Calculated properties

compound & symmetry & system & functional & remark & result \\
\hline
monoclinic hafnia & P2$_1$/c & (C$_\text{O}$ + La$_\text{Hf}$) complex, on the O site with 4 Hf neighbours at a mean 2.20 Å, net spin 0 μB at charge -1 and 1 μB at charge -2, in a metastable form at charge -2 & hybrid DFT (HSE06) & a lower electronic state was found; such energies were too low in their lab check & vertical defect-to-conduction-band transition energy, initial charge -2 3.83 eV \\
the reaction Ti(N(CH3)2)3(Cp)* + H* → Ti(N(CH3)2)2(Cp)* + HN(CH3)2* on Si-terminated TiSi(210) (axes b < c < a) & - & - & harmonic transition-state theory on optB88-vdW//rev-vdW-DF2 & the same calculation in rev-vdW-DF2 missed its lab check on barriers; only an estimate, as no saddle converged; further bonds break past the saddle & log10 of the forward reaction rate per site in s⁻¹ at unit coverages and 200 °C -1.3; log10 of the forward reaction rate per site in s⁻¹ at unit coverages and 300 °C 1.1; log10 of the forward reaction rate per site in s⁻¹ at unit coverages and 400 °C 2.8; log10 k$_b$ (s⁻¹ per site, unit coverages) at 300 °C -9.9 \\
trimolybdenum silicide (Mo$_3$Si) & Pm$\bar{3}$n & V_Mo–N complex, N next to 1 Si and 3 Mo & DFT (r2SCAN) & - & Bader charge on N -1.69 e; volume of the N atom's Bader basin 11.3 Å3 \\
amorphous SiO2 with 4.1 F per nm² & - & F atom (bonded to Hf; one of 4 alike) of intact adsorbed HfF4, coverage 0.69 per nm² & r²SCAN ΔSCF on r²SCAN+rVV10 geometries & not checked against measurements; one small patch, and a learned potential made the glass; the surface is metastable, as it has a lower form & E$_B$(F 1s) − E$_B$(F 1s, F bonded to Hf in HfF$_4$ gas) -1.61 eV; initial-state component of the F 1s binding energy shift with respect to F bound to Hf in gaseous HfF$_4$ -0.41 eV; final-state component ΔE$_{final}$ of the F 1s shift from F bonded to Hf in HfF$_4$ gas -1.20 eV \\
a-In–Ga–Zn–O with cation ratio In:Ga:Zn = 2:3:1 & - & O atom (bonded to 1 In and 2 Ga at 1.86 to 2.12 Å), defect-free, quenched sample 8 & DFT (r2SCAN) & such values missed their lab check; a learned potential made the glass & ¹⁷O C_Q 5.81 MHz; asymmetry parameter of the nuclear quadrupole interaction 0.30 \\
Sn at the coincidence interface of Rh(111) with Ta-terminated WC-type TaN(0001) & - & one solute atom per 1.00 nm², matched at 16:13 surface cells, rotated by 13.9°, TaN strained by 1.5% and 1.5% & RPBE & the same calculation in r2SCAN missed its lab check; an idealized interface, with no sites tried inside the TaN; the conductor would break within itself first & Rice-Wang change in work of separation per solute atom, solute on the Rh fracture surface (negative if embrittling) -1.03 eV \\
AlN(0001), with three F for every four top Al atoms & - & surface Al atom (bonded to 3 N; 2.0 Å below the adsorbate-free surface's top heavy atom) beside intact adsorbed HNMe2, coverage 1.00 per nm² & r²SCAN ΔSCF on r²SCAN+rVV10 geometries & its lab check passed, but had no case like this; the slab has an unscreened polarization field; a bond of the surface opens & final-state component of the Al 2p3/2 CLS (referenced to the substrate line) 0.15 eV \\
zinc-blende aluminum arsenide & F$\bar{4}$3m & migration of the Sn$_\text{Al}$–V$_\text{Al}$ pair, path: the lowest for long-range travel, charge -2 & hybrid DFT (HSE06) & not checked against measurements & activation barrier for hopping 1.96 eV \\
monoclinic ZrO2 & P21/c & vanadium (V, which isn't a vacancy) on Zr's site, charge +2, spin 1/2, about C1 symmetry, nucleus: Zr with 7 O at 2.03 to 2.23 Å, 2.22 Å from the atom with the most spin & DD-PBE0 on HSE06 geometries & hardly checked against measurements for such a metal; a lower, rearranged state exists; the isotropic part lacks core polarization & Zr-91 spin-dipolar hyperfine constant A$_{dip}$ (A∥ = A$_{iso}$ + 2A_dip) -0.46 MHz \\
the reaction (CH3)2NNH2* → N(CH3)2* + NH2* on Ru(0001) precovered with 9.8 NH per nm² & - & 1.02 nm² cell & r²SCAN+rVV10//rev-vdW-DF2 & the same calculation in rev-vdW-DF2 missed its lab check on clean surfaces' barriers; the layer rearranges into a higher form than its reference, and a lower one may exist & activation barrier relative to the adsorbed reactant 0.61 eV \\
oxygen vacancy in low-density amorphous InGaZnO$_4$ (5.24 g/cm³) & - & 168-atom sample no. 6 & DD-PBE0 + transition-state theory with r²SCAN prefactors & a learned potential made the glass; not checked against measurements; corrected for the glass's own relaxation & log10 of the defect diffusion coefficient in cm²/s for charge state +2 at 100 °C -25.9; log10 of the defect diffusion coefficient in cm²/s for charge state +2 at 200 °C -20.3 \\
rutile germania & - & Mo$_\text{Ge}$ center, net spin 2 μB at charge 0 and 3 μB at charge -1 & HISS & such barriers missed their lab check, and real ones can be far lower & classical electron capture barrier at charge 0 from the configuration coordinate diagram 0.00 eV; Marcus-theory energy barrier to electron capture, initial charge 0 0.00 eV \\
reactant complex of the gas-phase protolysis Ni(acac)2 + HCOOH → Ni(HCOO)(acac) + Hacac & - & triplet; Hacac: acetylacetone (enol), acac: acetylacetonate & PW6B95-D3(BJ)//ωB97X-D3(BJ) (ωB97X-V for some structures) & not checked against measurements; a ground state's spin is unsure & relative enthalpy at 298 K (vs. separated reactants) -70.6 kJ/mol \\
free-standing hexagonal BN monolayer with one N atom replaced by Pb & - & - & r²SCAN+rVV10 & - & stable charge state at midgap Fermi level 0.00 e \\
F-decorated V_O near the interface of HfO$_2$/SiO$_2$/Si(001), model 2 & - & 0.0 Å into the Si from interface 1, the upper (001) face of Si against SiO2 & hybrid DFT (HSE06) & one site in one model & net spin moment, q = -1 0.00 Bohr magnetons; minimum bond length at the F atom (F–Si bond), charge state -1 1.678 Å; q$_{IAO}$(F), charge state -1 -0.60 e \\
strontium-doped HfO$_2$ in the polar Pca2_1 phase, Sr on 3.12% of cation sites with compensating V_O on 1.56% of O sites & - & (001) film at +2% biaxial strain, one quasi-random Hf31SrO63 cell, uniform polarization reversal with oxygen crossing the cation planes, through Pbcm & DFT (PBEsol) & not checked against measurements & activation barrier for ferroelectric switching 165.8 meV per formula unit; energy of the switched state relative to the initial state, with the dopant sites unchanged -0.1 meV per formula unit; spontaneous polarisation along c, taken as half the switched charge 68.6 μC cm⁻² \\
gadolinium-doped Hf$_{0.5}$Zr$_{0.5}$O$_2$ in the polar Pca2_1 phase, Gd on 12.5% of cation sites with compensating V_O on 3.12% of O sites & - & clamped to the polar phase's (001) plane at 0% biaxial strain, in its own lowest orientation, one quasi-random Hf14Zr14Gd4O62 cell & HSE06 on r²SCAN+rVV10 geometries & not checked against measurements & relative energy with respect to the ferroelectric Pca2_1 film 0.0 meV per formula unit \\
bilayer of GaSe-type GaInS2 (S-Ga-In-S from the bottom) on PtSe2 in AbC CaaC stacking & - & sites lettered from the bottom, anions in capitals, strained to a common lattice & r²SCAN+rVV10 & not checked against measurements & energy relative to AbC AbbA stacking 78.60 meV per unit cell; vertical distance between the nearest atomic planes of adjacent layers 3.830 Å; ΔV (top vacuum − bottom vacuum) -349.1 mV \\
cubic boron arsenide & - & F$_\text{As}$ center, neutral, F relaxed off the site & PBEsol (partly with r²SCAN force constants) + T-matrix & not checked against measurements; from a small supercell, whose images affect the defect strongly & frequency of the lowest phonon-scattering resonance, sharp or broad, determined from scattering phase shifts 3.4 THz \\
bond scission in Ta(CH$_3$OH)(CH$_3$O)$_2$(NH$_2$)* to give Ta(CH$_3$O)$_2$(NH$_2$)* and CH$_3$OH* on the N-terminated ε-TaN(10$\bar{1}$1) slab & - & - & optB88-vdW//rev-vdW-DF2 & this method puts whole depositions too far uphill & reaction energy relative to isolated adsorbed species, without coadsorbate interactions -0.59 eV \\
palladium silicide (Pd$_2$Si) & P$\bar{6}$2m & Be$_\text{Si}$ center, the lowest of the inequivalent sites & RPBE on r²SCAN geometries & not checked against measurements & solution energy of Be relative to bulk Be and bulk Si 0.65 eV \\
bixbyite indium(III) oxide & - & (C$_\text{O}$ + Ga$_\text{In}$) complex, charge +3, spin 1/2, on the In site with 6 O at a mean 2.19 Å, about C1 symmetry, nucleus: O with 4 In at 2.13 to 2.34 Å, 2.13 Å from the atom with the most spin & hybrid DFT (HSE06) & probably depends on the cell's size & PAW-sphere p spin population of the atom 0.014 electrons \\
Cu diffusion along the Σ3 (112)[1-10] symmetric tilt grain boundary in fcc Ir & - & - & RPBE & the same calculation in r2SCAN missed its lab check; may depend on the cell's width & activation energy in the easiest direction minus the bulk value -0.93 eV; activation energy of the triple product sδD_gb minus that of bulk diffusion (easiest direction) -1.12 eV \\
near-interface Ge DB (three Ge back bonds) with extra Cl in SiO$_2$/Ge(001) & - & 1.0 Å into the Ge from interface 2 & DFT (r2SCAN) & one site in one model; the site was built around H, so may be tight; a lower structure may be missing; not checked against measurements & energy required to remove the Cl atom to a free neutral atom at fixed defect charge 0 3.21 eV; E$_{bind}$ (isolated Cl atom reference, E$_F$ = E$_{VBM}$(Ge), > 0 if bound) 2.95 eV; binding energy referenced to a single Cl atom in vacuum (Fermi level midway between the Ge VBM and CBM, positive for exothermic binding) 2.82 eV; binding energy referenced to a single Cl atom in vacuum (n-type limit with E$_F$ at the Ge CBM, positive for exothermic binding) 2.69 eV \\
La at the Cu(111)/bcc Ta(110) coincidence interface & - & one solute atom per 0.78 nm², matched at 14:10 surface cells, rotated by 10.2°, Ta strained by 3.1% and -2.7% & DFT (PBEsol) & the same calculation in r2SCAN missed its lab check; an idealized interface, with no sites tried inside the Ta; the conductor would break within itself first & Rice-Wang change in work of separation per solute atom, solute on the Cu fracture surface (negative if embrittling) -2.33 eV \\
beta-Si3N4 & P63/m & Mg on Si's site next to Si on N's site, charge +1, on the N site with 3 Si at 1.73 Å, atom: Mg with 4 N at 2.05 to 2.52 Å and 2 Si at 2.50 to 2.51 Å, part of the defect & r²SCAN ΔSCF & such values missed their lab check, which had only other elements; the frozen core may make Mg's shifts 10 to 20% too large & Mg 2p BE shift referenced to the magnesium-on-silicon defect with charge -2 3.77 eV; initial-state component of the Mg 2p XPS chemical shift, referenced to magnesium substituting for silicon in the -2 charge state 4.03 eV; Mg 2p XPS shift due to final-state effects (referenced to magnesium substituting for silicon in the -2 charge state) -0.26 eV \\
anatase (titania) & - & (N$_\text{O}$ + Y$_\text{Ti}$) complex, charge +1, spin 1/2, about Cs symmetry, nucleus: O with 1 N at 1.34 Å and 3 Ti at 2.03 to 2.66 Å, 1.34 Å from the atom with the most spin & DD-PBE0 on HSE06 geometries & - & isotropic ¹⁷O hyperfine constant A$_{iso}$ -26.6 MHz; anisotropic part b of the ¹⁷O hyperfine interaction (A∥ = a$_{iso}$ + 2b) -52.8 MHz; ¹⁷O NQCC -10.2 MHz; integrated spin magnetization in the atom's Voronoi volume 0.294 electrons \\
polar orthorhombic (Pca21) Hf$_{0.5}$Zr$_{0.5}$O$_2$ with Sc on 12.5% of the cation sites and Mo on 6.25% of the cation sites & - & stress-free, one quasi-random Hf13Zr13Sc4Mo2O64 cell, single domain, axis 1 the long one and 3 along the polarization as counted from fluorite & DFT-LDA & not checked against measurements & d33 -3.2 pm/V; d31 -3.1 pm/V; d32 -2.6 pm/V; d15 -3.9 pm/V; d24 8.8 pm/V; piezoelectric strain coefficient d33,f of a laterally clamped film, along c -4.99 pm/V \\
a shorted capacitor of tetragonal (P4mm) PbZr0.5Ti0.5O3 (001) between Cu(001) electrodes & - & 16 cation planes thick, ending in (Zr,Ti)O2 below and PbO above, ordered alloy, fcc Cu strained to fit the film, single domain, at the top electrode & LDA on r²SCAN+rVV10 geometries & the same calculation in r2SCAN+rVV10 missed its lab check; an interface reacted; a band edge may be pinned at the Fermi level; includes any change in the interface's bonding & Δφ$_{Bn}$ on switching P from pointing toward the electrode to pointing away from it 0.10 eV \\
homogeneous gas-phase protolytic reaction between SiHCl$_2$OCH$_3$ and CH$_3$OH producing SiHCl(OCH$_3$)$_2$ and HCl & - & - & ωB97M-V//ωB97X-D3(BJ) & - & 298 K reaction enthalpy -17.8 kJ/mol; ΔG of reaction at 100 °C and 1 bar -12.8 kJ/mol; ΔG of reaction at 200 °C and 1 bar -11.0 kJ/mol; ΔG of reaction at 300 °C and 1 bar -9.2 kJ/mol; ΔG of reaction at 400 °C and 1 bar -7.4 kJ/mol \\
clean (110) surface of molybdenum & - & C atom (bonded to H and 2 C, and to 2 Mo of the surface) of intact adsorbed NiCp2, coverage 0.89 per nm² & r²SCAN ΔSCF on r²SCAN+rVV10 geometries & not checked against measurements; partly dissociated, with a bond stretched by over 18%; at best metastable, as a reacted form is lower & XPS chemical shift of C 1s vs. C bonded to 4 H in CH$_4$(g) (adsorbate-free surface work function added) -2.12 eV; carbon 1s chemical shift (initial-state part, relative to carbon bonded to 4 H in CH$_4$ vapour, after adding the work function of the surface without adsorbates) 2.21 eV; final-state (FS) term of the C 1s CLS (ref. C bound to 4 H in CH$_4$ gas, adsorbate-free surface WF added) -4.33 eV \\
amorphous Ga-Zn-O with Ga:Zn = 1:5 & - & O atom (bonded to 2 Ga and 1 Zn; 2.98 Å from the defect) at an O vacancy holding one H (charge +1; as H on metal; the missing O was bonded to 1 Ga and 3 Zn; nearest metals Ga at 1.8 Å, Zn at 2.0 Å, Zn at 2.5 Å, Zn at 2.7 Å and Ga at 3.2 Å) & LAK on r²SCAN geometries & such values missed their lab check; a learned potential made the glass & ¹⁷O C_Q 4.54 MHz \\